At the r2SCAN level, Al2CaLi4 [No. 139] shows an average energy of a set of vacancies of 0.57 eV. According to r2SCAN, Th3La2Ge5 [No. 166] has an average energy of a set of vacancies of 1.53 eV. According to r2SCAN, IrCrV6 [No. 139] has an average energy of a set of vacancies of 2.80 eV. According to r2SCAN, RuCaGe [No. 129] has an average energy of a set of vacancies of 2.16 eV. According to r2SCAN+rVV10, KLi8Ba15Sc8Si16 [P1] has an average energy of a set of vacancies of 1.54 eV. At the r2SCAN level, Al3CoNb2 [No. 194] shows an average energy of a set of vacancies of 2.64 eV. According to r2SCAN, Ti2Zr3Si3 [No. 62] has an average energy of a set of vacancies of 2.10 eV. According to r2SCAN, Al3Ni2Sr [No. 63] has an average energy of a set of vacancies of 1.91 eV. At the r2SCAN level, Y7Ca3Ge6 [No. 149] shows an average energy of a set of vacancies of 1.71 eV. At the r2SCAN level, AlGaCaSi [No. 63] shows an average energy of a set of vacancies of 0.62 eV. According to r2SCAN, ZrSi2-type LuGe2 has an average energy of a set of vacancies of 1.57 eV. According to r2SCAN, CuLaSi [No. 109] has an average energy of a set of vacancies of 1.94 eV. According to r2SCAN, NiCoNbTiSi2 [No. 31] has an average energy of a set of vacancies of 2.57 eV. According to r2SCAN, HfNi4Cu [R3m] has an average energy of a set of vacancies of 1.56 eV. At the r2SCAN level, Cu2NiTi [No. 139] shows an average energy of a set of vacancies of 1.34 eV. According to r2SCAN, ZnEu2Ca [No. 123] has an average energy of a set of vacancies of 1.33 eV. At the r2SCAN level, NbZr2Ge2 [No. 65] shows an average energy of a set of vacancies of 1.95 eV. At the r2SCAN level, ordered TaCo2Ga0.75Al0.25 [No. 221] shows an average energy of a set of vacancies of 1.84 eV. According to r2SCAN, Fe2Zr3Ge2Si [No. 63] has an average energy of a set of vacancies of 1.83 eV. According to r2SCAN, Ni5Th [No. 191] has an average energy of a set of vacancies of 1.38 eV. According to r2SCAN, Ga2InTi6 [No. 12] has an average energy of a set of vacancies of 0.97 eV. At the r2SCAN level, L12 AlHf3 shows an average energy of a set of vacancies of 2.31 eV. At the r2SCAN level, Ti3Al [I4/mmm] shows an average energy of a set of vacancies of 2.33 eV. According to r2SCAN, Ni5Zr [No. 186] has an average energy of a set of vacancies of 1.87 eV. According to r2SCAN, RhNbSi [No. 62] has an average energy of a set of vacancies of 2.75 eV. At the r2SCAN level, Ru2Mo2TaTi2 [No. 62] shows an average energy of a set of vacancies of 2.92 eV. According to r2SCAN, ScNbFeAl3 [R-3m] has an average energy of a set of vacancies of 1.87 eV. At the r2SCAN level, TaHf2Ge2 [No. 127] shows an average energy of a set of vacancies of 2.75 eV. According to r2SCAN, Ir4Zr3Si4 [No. 71] has an average energy of a set of vacancies of 1.94 eV. According to r2SCAN, ZnCuLaSrSi2 [No. 156] has an average energy of a set of vacancies of 1.91 eV. At the r2SCAN level, ScZrFe4 [F-43m] shows an average energy of a set of vacancies of 3.20 eV. At the r2SCAN level, ordered Hf0.5Zr0.5CuGe0.5Si0.5 [No. 107] shows an average energy of a set of vacancies of 2.40 eV.